Relaxed structures from a DFT study of a Si dangling bond (backed by three Si) near the interface of HfSiO4 on Si(001)

They can include metastable forms and reference structures, such as a clean host or a free molecule. Learned potentials proposed many of the starting structures, and made any amorphous part.

A reaction's end (H4Hf19O88Si123), relaxed in r2SCAN:
234
Lattice="10.8885 0 0 0 10.8885 0 -1.2979 0.0441 32.6726" pbc="T T T"
O 1.229 3.928 0.062
O 3.642 6.836 0.092
O 9.244 1.395 0.157
Si 7.856 8.271 0.289
Si 5.431 10.444 0.445
Si 0.271 5.212 0.451
Si 4.878 5.788 0.451
H 6.719 9.469 0.518
Si 8.133 2.504 0.623
Si 10.348 0.306 0.711
Si 2.554 7.909 0.713
Si 2.303 2.879 0.755
Si 9.349 4.179 1.733
Si 6.505 1.279 1.781
Si 6.543 6.91 1.755
Si 3.867 4.159 1.9
Si 3.807 9.513 1.875
Si 9.185 9.491 1.859
Si 1.049 1.405 2.038
Si 1.117 6.716 2.059
Si 7.901 5.487 3.085
Si 5.195 2.699 3.169
Si 5.179 8.149 3.245
Si 10.585 8.172 3.23
Si 7.871 10.872 3.246
Si 2.465 0.007 3.251
Si 10.597 2.84 3.287
Si 2.525 5.425 3.382
Si 6.587 4.088 4.502
Si 3.822 1.383 4.587
Si 9.229 1.408 4.577
Si 9.213 6.809 4.562
Si 1.097 9.515 4.583
Si 6.513 9.532 4.615
Si 1.096 4.099 4.682
Si 3.853 6.837 4.671
Si 10.62 0.029 5.912
Si 7.896 2.757 5.946
Si 5.233 5.434 5.934
Si 5.163 0.02 5.962
Si 2.455 2.71 5.985
Si 10.592 5.484 5.961
Si 2.453 8.191 5.984
Si 7.88 8.163 5.957
Si 1.083 1.352 7.334
Si 6.535 1.39 7.3
Si 3.838 4.097 7.295
Si 9.254 4.106 7.33
Si 1.073 6.833 7.316
Si 6.546 6.798 7.343
Si 9.262 9.548 7.278
Si 3.807 9.555 7.345
Si 7.896 0.011 8.64
Si 2.457 5.463 8.639
Si 2.443 0.013 8.713
Si -0.273 2.735 8.685
Si 5.186 2.747 8.664
Si 7.905 5.452 8.715
Si -0.277 8.2 8.662
Si 5.169 8.173 8.691
Si 3.836 1.398 10.028
Si 9.227 1.366 10.025
Si 1.118 4.109 10.019
Si 3.784 6.813 10.042
Si 9.267 6.847 10.041
Si 6.555 9.545 10.033
Si 6.522 4.09 10.064
Si 1.074 9.523 10.057
Si 5.195 0.033 11.38
Si 7.859 2.696 11.417
Si 2.505 2.777 11.382
Si -0.241 5.484 11.368
Si 5.151 5.467 11.406
Si 2.431 8.162 11.429
Si 7.9 8.185 11.419
Si -0.308 10.89 11.377
Si 1.113 1.376 12.628
Si 9.256 4.113 12.659
Si 3.84 9.555 12.717
Si 6.496 1.351 12.845
Si 3.839 4.119 12.826
Si 1.078 6.801 12.823
Si 6.504 6.829 12.764
Si 9.241 9.554 12.801
Si -0.221 2.753 13.926
Si 2.449 0.039 14.002
Si 7.862 5.398 14.041
Si 5.176 8.243 14.141
Si 5.16 2.742 14.24
Si 2.476 5.472 14.204
Si -0.313 8.17 14.166
Si 7.856 10.86 14.21
Si 9.325 1.447 15.293
Si 1.059 4.035 15.417
Si 9.093 6.821 15.434
Si 1.158 9.564 15.401
Si 3.672 1.379 15.506
Si 6.609 4.073 15.573
Si 3.862 6.871 15.551
Si 6.526 9.495 15.688
Si -0.123 0.194 16.607
Si -0.495 5.3 16.584
Si 5.629 5.873 16.714
Si 8.362 2.965 16.792
Si 2.739 8.526 16.825
Si 4.899 10.789 16.827
Si 2.016 2.445 16.888
Si 7.324 7.543 16.888
O 9.367 4.199 17.251
O 0.904 1.272 17.378
O 3.85 9.639 17.529
H 9.986 10.332 17.622
O 0.323 6.18 17.676
O 5.351 0.822 18.113
O 8.198 2.041 18.097
H 5.255 5.516 18.105
O 2.067 8.212 18.286
O 2.373 2.989 18.37
O 7.623 7.538 18.503
Hf 0.569 7.171 19.313
O 3.137 0.647 19.617
Si 4.77 1.004 19.607
O -0.33 0.456 19.836
O 9.898 8.568 19.773
Hf 3.182 9.42 19.891
Hf 8.822 1.727 19.955
Hf 1.502 2.101 19.974
O 9.798 5.891 20.008
O -0.13 3.266 20.145
O 4.141 7.737 20.095
O 5.076 2.451 20.231
O 7.493 0.392 20.302
O 4.317 5.051 20.252
O 1.929 6.257 20.329
O 1.255 9.222 20.34
O 8.307 3.643 20.446
Hf 8.228 7.294 20.369
Si -0.245 9.848 20.507
O 5.185 10.541 20.474
Si 9.698 4.393 20.72
Si 3.501 6.374 20.738
Si 4.225 3.623 21.007
O 2.684 3.172 21.09
O 7.582 8.993 21.275
Si 6.605 10.368 21.443
O 7.028 6.229 21.66
O 1.368 0.953 21.883
O 9.318 1.666 22.105
O 3.153 9.765 22.053
O -0.643 9.909 22.07
O 9.941 4.735 22.296
O 3.605 6.574 22.32
O 9.278 7.365 22.351
O 4.885 3.885 22.5
O 5.719 9.25 22.61
Si 2.648 0.301 22.711
O 6.896 0.577 22.654
O 3.816 1.359 22.916
Si 8.004 1.675 23.121
Si 9.644 6.038 23.224
Hf 7.328 8.007 23.199
Hf -0.2 0.402 23.312
Hf 6.534 5.044 23.33
Hf 4.113 8.197 23.326
O 7.325 3.119 23.368
O 5.719 6.971 23.905
O 2.059 8.003 24.017
O 8.232 5.903 24.058
O 1.834 10.908 24.101
Hf 4.549 2.689 24.198
O 0.027 6.186 24.186
O 8.888 0.999 24.35
O 7.823 9.144 24.665
Si 1.328 6.825 24.88
O 5.657 1.314 25.012
O -0.25 10.026 24.955
O 5.601 4.388 25.168
O 2.432 5.675 25.209
O 3.955 9.213 25.167
O 2.987 3.12 25.328
Hf 1.722 9.442 25.719
Hf 8.845 10.326 25.798
Si 2.511 4.4 26.205
O 0.951 7.685 26.201
Si 5.893 1.106 26.575
Si 4.516 9.274 26.69
O 7.429 0.688 26.911
O -1.071 1.183 26.943
O 1.05 4.293 26.927
O 5.633 8.169 27.076
O 5.045 10.738 27.078
Hf 5.689 4.431 27.212
O 1.188 10.634 27.221
O 5.609 2.502 27.302
O 3.571 4.618 27.445
O 8.962 9.181 27.409
O 3.146 9.113 27.526
O 7.606 4.731 27.729
Si 0.191 0.784 27.816
O 1.113 2.029 28.384
Si 5.779 7.664 28.639
Hf 8.391 1.106 28.671
O 5.162 6.159 28.66
Hf 0.585 4.107 28.773
O 9.555 3.222 28.874
Si 8.451 8.901 28.91
O 3.516 0.859 29.044
Si 8.631 4.613 28.976
O -0.939 5.626 29.044
O 7.365 7.687 29
O -0.608 0.312 29.181
O 5.239 3.814 29.547
O 7.82 10.281 29.463
Si 2.289 1.708 29.567
O 1.607 5.727 29.636
O 4.885 8.595 29.595
Hf 3.318 9.791 29.631
Hf 3.668 5.053 29.711
O 7.164 2.087 29.777
O -1.105 8.519 29.823
O 2.388 3.318 29.89
O 1.599 8.785 29.905
O 7.714 4.566 30.322
Si 6.542 3.412 30.425
Hf 0.159 7.019 30.383
O 1.552 0.681 30.592
Hf 0.177 10.104 30.734
O 3.981 5.38 31.595
O 3.788 10.335 31.562
O -0.937 6.083 31.716
O 6.128 3.19 31.964
O 0.418 8.411 32.045
O -1.037 10.777 32.06
H 1.722 2.212 32.347

A reaction's end (H4Hf19O88Si123), relaxed in HSE06:
234
Lattice="10.8885 0 0 0 10.8885 0 -1.2979 0.0441 32.6726" pbc="T T T"
O 1.214 3.928 0.102
O 3.64 6.838 0.126
O 9.245 1.392 0.187
Si 7.829 8.289 0.303
Si 0.262 5.215 0.478
Si 4.871 5.788 0.47
Si 5.425 10.445 0.474
Si 8.134 2.501 0.638
H 6.689 9.473 0.64
Si 10.345 0.301 0.736
Si 2.548 7.909 0.732
Si 2.291 2.882 0.783
Si 6.5 1.285 1.798
Si 9.342 4.179 1.753
Si 6.537 6.911 1.773
Si 3.858 4.162 1.919
Si 3.796 9.514 1.898
Si 9.173 9.492 1.88
Si 1.041 1.406 2.063
Si 1.109 6.72 2.08
Si 7.894 5.488 3.1
Si 5.189 2.702 3.183
Si 10.575 8.175 3.247
Si 2.458 0.008 3.271
Si 10.588 2.843 3.305
Si 5.172 8.15 3.259
Si 7.862 10.876 3.261
Si 2.518 5.428 3.399
Si 6.581 4.089 4.514
Si 3.817 1.386 4.599
Si 9.221 1.409 4.59
Si 9.205 6.81 4.575
Si 1.089 9.517 4.597
Si 6.505 9.533 4.627
Si 1.089 4.102 4.696
Si 3.846 6.84 4.684
Si 10.613 0.031 5.92
Si 5.227 5.435 5.941
Si 5.156 0.021 5.97
Si 2.449 2.712 5.994
Si 7.889 2.758 5.956
Si 10.585 5.486 5.97
Si 2.446 8.193 5.992
Si 7.873 8.165 5.965
Si 1.077 1.353 7.338
Si 6.528 1.391 7.306
Si 3.832 4.1 7.299
Si 9.248 4.107 7.335
Si 1.067 6.835 7.322
Si 6.539 6.8 7.348
Si 9.255 9.55 7.282
Si 3.8 9.558 7.351
Si 7.89 0.013 8.64
Si 2.451 5.465 8.639
Si 2.436 0.015 8.715
Si -0.279 2.736 8.685
Si 5.179 2.75 8.665
Si 7.899 5.453 8.716
Si -0.283 8.203 8.663
Si 5.163 8.175 8.692
Si 3.829 1.401 10.025
Si 9.221 1.368 10.023
Si 1.113 4.11 10.015
Si 3.778 6.815 10.039
Si 9.262 6.849 10.037
Si 6.55 9.546 10.029
Si 6.516 4.091 10.062
Si 1.068 9.525 10.056
Si 5.19 0.036 11.37
Si 7.854 2.697 11.411
Si 2.5 2.78 11.377
Si -0.245 5.485 11.357
Si 5.146 5.47 11.399
Si 2.426 8.165 11.423
Si 7.895 8.187 11.412
Si -0.313 10.892 11.371
Si 1.108 1.379 12.62
Si 9.252 4.116 12.647
Si 3.838 9.558 12.704
Si 6.49 1.352 12.834
Si 3.836 4.121 12.817
Si 1.074 6.8 12.811
Si 6.5 6.831 12.753
Si 9.235 9.556 12.791
Si -0.228 2.757 13.913
Si 2.45 0.043 13.987
Si 7.859 5.401 14.025
Si -0.317 8.169 14.146
Si 5.175 8.247 14.125
Si 5.159 2.746 14.226
Si 2.475 5.476 14.19
Si 7.846 10.859 14.196
Si 9.313 1.448 15.271
Si 1.058 4.039 15.4
Si 9.089 6.823 15.414
Si 1.158 9.56 15.373
Si 3.672 1.383 15.491
Si 3.864 6.877 15.53
Si 6.612 4.075 15.556
Si 6.52 9.492 15.675
Si -0.127 0.189 16.566
Si -0.497 5.304 16.563
Si 5.632 5.878 16.689
Si 8.362 2.966 16.777
Si 2.739 8.531 16.806
Si 4.895 10.792 16.815
Si 2.007 2.44 16.863
Si 7.328 7.544 16.875
O 9.366 4.2 17.216
O 0.903 1.262 17.319
O 3.843 9.647 17.51
H 9.994 10.333 17.593
O 0.308 6.181 17.662
O 5.347 0.816 18.106
O 8.209 2.056 18.091
H 5.249 5.515 18.075
O 2.071 8.213 18.264
O 2.349 2.971 18.351
O 7.637 7.537 18.486
Hf 0.581 7.172 19.293
O 3.148 0.654 19.618
Si 4.779 1.008 19.602
O -0.331 0.457 19.825
O 9.912 8.566 19.765
Hf 3.191 9.427 19.881
Hf 8.826 1.732 19.95
Hf 1.517 2.114 19.982
O 9.809 5.894 20.007
O 4.145 7.744 20.07
O 5.081 2.458 20.219
O -0.121 3.268 20.153
O 7.493 0.404 20.303
O 4.335 5.062 20.252
O 1.945 6.264 20.306
O 1.265 9.229 20.316
O 8.324 3.648 20.444
Hf 8.238 7.299 20.357
Si -0.234 9.851 20.493
O 5.192 10.549 20.471
Si 9.711 4.398 20.72
Si 3.511 6.386 20.723
Si 4.242 3.633 21.002
O 2.703 3.187 21.083
O 7.583 8.995 21.264
Si 6.612 10.372 21.438
O 7.048 6.238 21.66
O 1.376 0.961 21.88
O 3.159 9.774 22.049
O 9.32 1.662 22.103
O -0.623 9.911 22.053
O 9.951 4.744 22.293
O 3.611 6.605 22.299
O 9.284 7.37 22.342
O 4.9 3.887 22.495
O 5.729 9.254 22.606
Si 2.651 0.305 22.708
O 6.908 0.573 22.654
O 3.808 1.367 22.929
Si 8.011 1.674 23.12
Si 9.652 6.048 23.216
Hf 7.337 8.011 23.188
Hf -0.198 0.4 23.304
Hf 6.552 5.045 23.326
Hf 4.123 8.206 23.331
O 7.336 3.116 23.365
O 5.729 6.972 23.889
O 2.075 8.001 24.029
O 8.244 5.911 24.051
O 1.829 10.906 24.089
Hf 4.548 2.7 24.199
O 0.035 6.198 24.174
O 8.897 0.998 24.346
O 7.844 9.133 24.662
Si 1.329 6.83 24.883
O -0.25 10.036 24.95
O 5.651 1.329 25.019
O 5.613 4.391 25.164
O 2.422 5.678 25.225
O 3.949 9.217 25.183
O 2.993 3.135 25.332
Hf 1.717 9.449 25.716
Hf 8.845 10.323 25.798
Si 2.514 4.404 26.217
O 0.943 7.695 26.194
Si 5.894 1.113 26.577
Si 4.502 9.289 26.706
O 7.425 0.681 26.912
O 1.062 4.284 26.944
O 9.808 1.18 26.961
O 5.614 8.181 27.092
O 5.038 10.753 27.08
Hf 5.694 4.437 27.213
O 1.179 10.649 27.207
O 5.625 2.51 27.304
O 3.58 4.622 27.449
O 8.961 9.19 27.419
O 3.137 9.135 27.542
O 7.609 4.736 27.739
Si 0.186 0.783 27.826
O 1.104 2.023 28.404
Si 5.767 7.669 28.648
Hf 8.388 1.102 28.674
O 5.158 6.161 28.668
Hf 0.581 4.104 28.784
O 9.551 3.221 28.877
Si 8.449 8.904 28.916
Si 8.629 4.607 28.983
O 7.353 7.701 29.002
O 3.505 0.856 29.073
O -0.94 5.615 29.065
O -0.61 0.308 29.19
O 7.825 10.281 29.474
Si 2.277 1.703 29.585
O 5.243 3.82 29.564
O 4.87 8.588 29.608
Hf 3.668 5.047 29.727
O 1.599 5.72 29.655
Hf 3.314 9.792 29.662
O 7.166 2.088 29.779
O -1.112 8.512 29.834
O 2.382 3.313 29.896
O 1.59 8.796 29.926
O 7.716 4.559 30.329
Si 6.547 3.407 30.434
Hf 0.148 7.012 30.404
O 1.543 0.678 30.61
Hf 0.163 10.101 30.75
O 3.963 5.38 31.612
O 3.796 10.329 31.592
O -0.939 6.079 31.742
O 6.141 3.182 31.973
O 0.418 8.403 32.058
O -1.035 10.77 32.092
H 1.698 2.221 32.364
